Calculated properties

crystal, symmetry, case, functional, remark, result
NH4AsO2, P21/c, "(100) surface, ending in H over NH2O", r2SCAN+rVV10, -, average surface stress (f_xx + f_yy)/2 (positive in tension) 0.1 N/m
Li3BS3, Pnma, interstitial S, r2SCAN with HSE06 band edges, -, number of unpaired electrons (q = +2) 0.00; number of unpaired electrons (q = +1) 1; number of unpaired electrons (q = 0) 0.00; number of unpaired electrons (q = -2) 0.00
CrTa2S6, C2/m, -, r2SCAN+rVV10, -, atomic volume 19.9 Å³/atom
tetragonal BeZnGe2As4, #121, aluminum atom occupying a beryllium lattice site, hybrid DFT (HSE06), -, (0/+1) CTL above the VBM 0.45 eV; donor ionization energy (0/+1) 0.01 eV
SnP3, R-3m, "(10-11) surface, ending in SnP over 2 P", DFT (r2SCAN), -, surface formation energy 0.40 J/m^2
MnFe2AuN, P4/mmm, "(101) surface, ending in half a plane of MnFe over FeAuN", DFT (r2SCAN), -, work function φ 3.78 eV
monoclinic gallium sesquioxide, -, carbon atom occupying an oxygen lattice site, hybrid DFT (HSE06), shallow levels aren't counted, min. stable charge state -2 e
monoclinic Ta3O6N, #8, "oxygen monovacancy, Wyckoff position 2a (0.97, 0, 0.57)", DD-RSH-CAM, "further charges may be stable; By its imaginary polar vibration the perfect crystal would distort at 0 K, and these numbers are for the undistorted form", (+1/+2) CTL above the VBM 4.20 eV; (+1/+2) CTL below the CBM 0.01 eV; (0/+1) CTL above the VBM 4.21 eV; donor ionization energy (0/+1) 0.00 eV
Ba4Ga2O7, P21/c, "neutral Ga vacancy, site 4e at 0.07 0.07 0.2, Ga-rich", DFT (r2SCAN), -, unrelaxed E_form 9.23 eV; change in net magnetisation 1 μB
(1 1 0) monoclinic SrYBS4 surface, #11, terminated by B over half a layer of S and 2 S, DFT (r2SCAN), -, "B surface-atom displacement along the outward normal, referenced to the slab center -0.65 Å"
CrVO4-type indium orthovanadate, -, interstitial hydrogen atom, r2SCAN with HSE06 band edges, -, PL band width W(300 K) for hole capture by the 0 state 0.68 eV
(01-12) rhombohedral ZnPdF6 surface, #148, terminated by F over 2 F, DFT (r2SCAN), -, position of filled surface states above the valence band edge 0.18 eV; depth of empty surface states below the conduction band minimum 0.19 eV; average surface stress (f_xx + f_yy)/2 (positive in tension) 0.6 N/m